diamond-cubic Ge [Fd-3m], Al on Ge's site next to interstitial H, at the measured lattice, charge 0, Cs symmetry, atom: the defect's Al, with 1 H and 3 Ge as neighbours
functional: r2SCAN meta-GGA
remark: the cell may be too small
highest single-atom vibrational wavenumber with all other atoms frozen: 364 cm^-1
middle principal Einstein frequency of the atom with the rest of the lattice held fixed: 364 cm^-1
lowest principal Einstein frequency of the atom with the rest of the lattice held fixed: 285 cm^-1